First-principles data

| formula | case | functional | remark | initial-state Zr 3d binding-energy shift (relative to the mean line 3 to 5.5 Å from the metal in the orthorhombic Hf0.5Zr0.5O2) [eV] |
|---|---|---|---|---|
| orthorhombic Hf0.5Zr0.5O2 sandwiched between W(001) electrodes | model's only Zr atom bonded to five O in the orthorhombic Hf0.5Zr0.5O2 in a stack | PBEsol on r²SCAN geometries | atoms' shifts narrowly missed their lab check; one small model of the interface; the shift's zero is unsure by a few tenths of an eV | -0.59 |